First-principles data

[r2SCAN-L] Tl2Sc2Bi2S (I4/mmm): DOS within ~0.2 eV of EF = 0.195 states/eV per atom
[EAM (force field)] Co4PtNi3 (C2/m), biaxially strained by -0.75% in the (100) plane: E_strained − E_unstrained = 1.425 meV per atom, direction-averaged in-plane stress σip (positive for tension) = -2.748 GPa
[r²SCAN] PtAu2InBi (P3m1): D_calc = 12.32 g/cc, avg. NN distance rNN = 2.723 Å, unit-cell parameter a = 4.510 Å, c-axis length = 13.97 Å, mean radius of the first coordination shell around the platinum site = 2.870 Å
[SCAN] KLaSn2O6 (P4/mmm): volume = 13 Å3/atom
[HSE06+D3] C10H10O4S2 (P-1), pressure: 2 GPa: first-shell H bond distance (max.) = 1.092 Å, volume change = -10.15 %
[GGA-PBEsol] KScC2O6 (R-3) (remark: doubtful: two programs disagree under PBEsol): reciprocal of the direction-averaged inverse hole effective mass = 3.011 m_0
[r²SCAN] LaPdCuLi (R3m): D_calc = 6.516 g/cc, avg. NN distance rNN = 2.672 Å, unit-cell parameter a = 4.342 Å, c-axis length = 14.79 Å, average distance from the Li site to its 6 nearest neighbors = 2.568 Å
[rev-vdW-DF2] CrAsS4, two-dimensional crystal, cell parameters taken from CrPS4: electron affinity χ = 5.7 eV